C₃₄H₂₀F₄O₂ (#2), 3 GPa; HISS; computed smallest valence-to-conduction band gap at the same k-point 1.669 eV
NaTaF₆ (sodium hexafluorotantalate) (#132); r2SCAN meta-GGA; elastic constant C33 46.56 GPa; elastic constant C44 1.85 GPa; Poisson's ratio ν_H in the Hill approximation 0.410
Hf₆Ga₂Ge (#123); MS2; DOS within ~0.2 eV of E_F 1.019 states/eV per atom
ordered Cd₀.₅Zn₀.₅Te (#160), biaxially strained by -2% in the (0001) plane; bond-order (force field); E_strained − E_unstrained 5.088 meV atom⁻¹; average in-plane normal stress (+ tensile, − compressive) -1.412 GPa